Formula; Symmetry; Theory; Remark; Result; observed
Ta2O5; C2/m; r2SCAN and r2SCAN+rVV10; -; "electronic permittivity 4.74; ionic permittivity 38.9; refractive index 2.18; birefringence 0.296; reflectance below the gap 0.137; electronic polarisability 12.7 Å³ per formula unit"; Ta2O5 (phase not stated): electronic permittivity = 4.84 (refractive index squared), refractive index = 2.24 (single crystal, at 514.5 nm)
YCrO4; I4_122, no. 98; r2SCAN+U and HSE06; -; "electronic permittivity 4.04; ionic permittivity 9.55; refractive index 2.01; birefringence 0.216; reflectance below the gap 0.113; electronic polarisability 9.50 Å³ per formula unit"; -
YCoTeO6; P-31c, no. 163; HSE06; -; "electronic permittivity 4.03; refractive index 2.01; birefringence 0.187; reflectance below the gap 0.112; electronic polarisability 12.8 Å³ per formula unit"; -
LiBaP; P6_3/mmc, no. 194; r2SCAN and r2SCAN+rVV10; -; "electronic permittivity 7.47; ionic permittivity 15.9; refractive index 2.73; birefringence 0.211; reflectance below the gap 0.215; electronic polarisability 12.4 Å³ per formula unit"; -
K3GdSi2O7; P6_3/mcm, no. 193; r2SCAN and HSE06; -; "electronic permittivity 2.58; ionic permittivity 5.86; refractive index 1.60; birefringence 0.002; reflectance below the gap 0.054; electronic polarisability 16.9 Å³ per formula unit"; -
SrTiIrO6; P312, no. 149; HSE06; -; "electronic permittivity 5.26; refractive index 2.29; birefringence 0.626; reflectance below the gap 0.154; electronic polarisability 17.3 Å³ per formula unit"; -
Cd2AsCl2; P2_1/c, no. 14; r2SCAN and r2SCAN+rVV10; has imaginary modes; "electronic permittivity 5.32; refractive index 2.31; birefringence 0.036; reflectance below the gap 0.156; electronic polarisability 17.9 Å³ per formula unit; highest polar longitudinal frequency 279 cm-1"; -
Ca2InIrO6; P2_1/c, no. 14; PBEsol+U; -; "electronic permittivity 8.27; ionic permittivity 12.6; refractive index 2.88; birefringence 0.275; reflectance below the gap 0.234; electronic polarisability 20.5 Å³ per formula unit"; -